Calculations on the (111) ISF in zb-Cd0.75Hg0.25Te (random alloy) (before any segregation) with HSE06 on r2SCAN geometries (remark: the same calculation in r2SCAN missed its lab check) yield a fault energy of 12.2 mJ/m².